Simulation summary

Formula; Symmetry; System; Method; Remark; Isotropic ⁹¹Zr hyperfine coupling a [MHz]
monoclinic ZrO2; P21/c; N on O's site next to N on O's site, charge +3, spin 1/2, on the O site with 3 Zr at a mean 2.09 Å and the O site with 3 Zr at a mean 2.09 Å, about C1 symmetry, nucleus: Zr with 5 O at 2.01 to 2.13 Å and 2 N at 2.30 to 2.36 Å, 2.3 Å from the atom with the most spin; DFT-HSE06; "the isotropic part is numerically unsure by about 3 MHz; the isotropic part lacks core polarization"; 24.2
zircon (ZrSiO4); -; pair made of a vacancy on the oxygen sublattice and aluminum on the silicon site, charge +2, spin 1/2, about C1 symmetry, nucleus: Zr with 8 O at 2.11 to 2.31 Å, 2.18 Å from the atom with the most spin; PBEsol on HSE06 geometries; "the isotropic part is numerically unsure by about 3 MHz; the isotropic part lacks core polarization"; 9.25
Hf1 O4 Zr1; Pc, no. 7; pair made of tantalum on the hafnium site and magnesium on the hafnium site, polar orthorhombic phase, Hf and Zr in alternate (001) planes, charge -2, spin 1/2, about C1 symmetry, nucleus: Zr with 7 O at 2.04 to 2.27 Å, 3.41 Å from the atom with the most spin; r2SCAN on HSE06 geometries; "hardly checked against measurements for such a metal; the isotropic part is numerically unsure by about 3 MHz; the isotropic part lacks core polarization; in a test radical the isotropic part was over 25% off the all-electron value"; -6.71